Computed values

When a single Ca interstitial in bond-switching amorphous SiO$_{2}$ of ordinary density (charge state +1, ground-state site in each structural model, averaged over models) is calculated with r2SCAN (remark: this method missed its lab check; the glass is a bond-switching model), the distance between Ca and the closest atom is 2.28 Å.

We ran r2SCAN on interstitial Ca in H-free amorphous SiOC at 9% C (charge state 0, ground-state site in each structural model, averaged over models) (remark: this method missed its lab check; the glass is a bond-switching model) and found that its distance between Ca and the closest atom is 2.16 Å.

We ran r2SCAN on an extra Ca atom in organosilicate glass (SiCOH), CH$_{2}$ bridge fraction 25% (charge state 0, ground-state site in each structural model, averaged over models) (remark: this method missed its lab check; the glass is a bond-switching model) and found that its distance between Ca and the closest atom is 2.17 Å.

When one additional Ca atom in an amorphous SiOₓ network with x = 1.5 (charge state 0, ground-state site in each structural model, averaged over models) is calculated with r2SCAN (remark: this method missed its lab check; the glass is a bond-switching model; charge or spin leaves the guest in some cells), the distance between Ca and the closest atom is 2.20 Å.

When Ca substituting for Al at the unstable stacking fault for 1/6[11$\bar{2}$] slip on (111) in aluminium (Fm$\bar{3}$m) is calculated with r2SCAN, the d$_{NN}$(Ca), site closest to fault plane is 2.895 Å, the d$_{NN}$(Ca) far from the fault is 2.921 Å and the relaxation volume Ω$_{rel}$ in the bulk-like region distant from the fault is 17.1 Å^3.

When one Ca atom incorporated in the a-SiC:H network with 42% H (charge state 0, ground-state site in each structural model, averaged over models) is calculated with r2SCAN (remark: this method missed its lab check; the glass is a bond-switching model), the distance between Ca and the closest atom is 2.25 Å.